* PdIn₂ (I4/mcm, #140), neutral indium antisite on the palladium site, 24 atoms/cell: GAM average DOS within approximately ±0.4 eV of the Fermi level 0.408 states/eV per atom
* LiNi₁₄Au₅ (I4/m, #87): PBEsol average DOS within approximately ±0.4 eV of the Fermi level 1.412 states/eV per atom, spin polarisation in the vicinity of the Fermi level -53.32 %, largest local spin magnetic moment μ_spin 0.519 μ_B
* Yb₄H₄Br₃Cl (I4mm, #107): r²SCAN enthalpy of formation -1.57 eV per atom
* Sc₂Mn₃Cd₄ (Fmmm, #69): PBEsol (remark: doubtful: it relaxed to a cell whose proportions differ from the given one's by over 8%) average DOS within approximately ±0.4 eV of the Fermi level 0.952 states/eV per atom, spin polarisation in the vicinity of the Fermi level -9.75 %, largest local spin magnetic moment μ_spin 2.292 μ_B
* CsNiBr3 (P63/mmc): HSE06 net magnetic moment μ 0.40 μB/atom
* CaAgRhH₆ (F-43m, #216), sodium substitutional on calcium, 1/8 substitution: HSE06 (remark: doubtful) total spin moment per cell 0.988 μ_B
* InGa₄AlSb₆ (Pm, #6), neutral vacant gallium site (site 2 of 4), 24 atoms/cell: r²SCAN average nearest-neighbor outward relaxation at the defect site -0.184 Å, maximum change in position of a host atom 0.251 Å
* Rb₂Li₂ThO₄ (C2/m, #12), sulfur substitutional on oxygen (4-fold site), 1/16 substitution: r²SCAN+D4 theoretical largest energy gap near the Fermi level 4.141 eV, theoretical energy of the lowest unoccupied state relative to the highest occupied state 4.141 eV
* Pt8Al2Si (P-1), Cu substituting for Pt (10-fold site), 1 in 24: r²SCAN unit-cell parameter a 3.977 Å, b 5.433 Å, length of lattice vector c 8.232 Å, average nearest-neighbor distance at the 10-coordinate dopant site 2.722 Å, ΔV/V (per-atom volumes) -0.591 %
* RhNi₃Al₄ (P4/mmm, #123): r²SCAN+rVV10 atomic volume 12.1 Å³/atom
* TaSe2 (P-6m2), Br substituting for Se (site 1 of 4), 1 in 24: optB88-vdW (remark: doubtful: it includes the strain energy of another functional's geometry) substitution energy -0.50 eV
* (100) Nb₄Pt surface (Fmmm, #69), film 6.9 angstroms in thickness: HSE06 E_vac − E_F 3.67 eV
* LaAlO3 (C2/c), (001) surface, 11.3 Å film: PBEsol+D3 E_vac − E_VBM 4.92 eV
* ZrVRh₆ (P4/mmm, #123), neutral vacant zirconium site, 32 atoms/cell: r²SCAN average DOS within approximately ±0.4 eV of the Fermi level 0.869 states/eV per atom
* MgYPt₂Si₂ (P-3m1, #164): MACE-MPA-0 (machine-learned potential) second-order elastic constant C44 40.04 GPa, ν_VRH 0.295, aggregate compressional wave velocity V_P 4.466 km/s, aggregate shear-wave velocity V_S 2.409 km/s, θ_D^el 308.5 K
* Cu₂CdGeS₃Te (Cm, #8): HSE06 theoretical largest energy gap near the Fermi level 1.210 eV, theoretical energy of the lowest unoccupied state relative to the highest occupied state 1.210 eV
* HfZr₄CN₄ (I4mm, #107), oxygen substitutional on nitrogen (site 2 of 4), 1/20 substitution: r²SCAN average DOS within approximately ±0.4 eV of the Fermi level 0.276 states/eV per atom
* Mg₃Y₄Ru₂ (P2/m, #10), neutral ruthenium antisite on the magnesium site (10-fold site), 36-atom host supercell, chemical potentials taken from the elemental phases: PBEsol defect formation energy 0.41 eV
* (001) BaAgSn surface (P2₁3, #198), film 14.5 angstroms in thickness: r²SCAN average DOS within approximately ±0.2 eV of the Fermi level 0.557 states/eV per atom
* (110) Hf₂MnRh surface (Fm-3m, #225), film 9.0 angstroms in thickness: HSE06 average DOS within approximately ±0.2 eV of the Fermi level 0.359 states/eV per atom, spin polarisation in the vicinity of the Fermi level -28.97 %, largest local spin magnetic moment μ_spin 3.934 μ_B
* Fe₃Ir, film, in (100) orientation,, ~8 Å thick ({0001} of the parent hexagonal lattice), outermost Fe replaced by Co: HISS (remark: doubtful) E_vac − E_F 4.80 eV
* HfZrVS₆, tantalum substitutional on vanadium in a sheet, 1/4 substitution: PBEsol E_vac − E_F 5.81 eV
* InPbClI₂ (Cmcm, #63), atomically thin sheet, layer number N = 1: r²SCAN+rVV10 electron effective mass 0.50 mₑ
* TaPt₃Se₈ (P-3m1, #164), neutral platinum antisite on the selenium site (site 1 of 4), 36 atoms/cell: rVV10 average DOS within approximately ±0.4 eV of the Fermi level 0.306 states/eV per atom
* Cs3Rb2AuBi2 (R-3m), neutral Rb vacancy, 32-atom cell: PBEsol (remark: doubtful) total spin moment per cell 0.427 μ_B, largest local spin magnetic moment μ_spin 0.025 μ_B
* Sc₆As₂SeS₃ (C2, #5): r²SCAN ρ 4.311 g/cm^3, nearest-neighbor distance averaged over all atoms 2.627 Å, unit-cell parameter a 6.548 Å, b 11.32 Å, length of lattice vector c 6.553 Å, interaxial angle β in the conventional cell 109.4 deg
* Sn3O4 (P21/c), sheet, 1 layer: HSEsol electron affinity (EA) 2.24 eV
* ScPt₉Sn₂ (P4/mmm, #123), indium substitutional on tin, 1/4 substitution: PBEsol substitution energy 0.02 eV
* Ca2WO5 (C2), Ag substituting for Ca, 1 in 8: r²SCAN substitution energy 7.47 eV
* (100) Y₅Fe₂ surface (C2/c, #15), film 7.7 angstroms in thickness: MACE-MPA-0 (machine-learned potential) specific surface energy 0.85 J m-2
* RhPd₂Cu₉ (P4/mmm, #123): PBEsol average DOS within approximately ±0.4 eV of the Fermi level 0.603 states/eV per atom
* (11-20) KMgSbCl₆ surface (P312, #149), film 10.0 angstroms in thickness: r²SCAN electron affinity (EA) 3.70 eV